{"formula": "near-interface O vacancy in the nitrided SiO2/4H-SiC system on the polar (0001) and (000-1) faces", "case": "5.5 Å into the amorphous SiO2 from interface 1, the Si face, (0001), of 4H-SiC against nitrided SiO2, at a site bonded to 2 Si", "xc": "HISS", "remark": "one site in one model; not converged with the cell's size; the same calculation in HSE06 missed its lab check", "transition level above valence band of 4H-SiC (+2/0) [eV]": 0.56}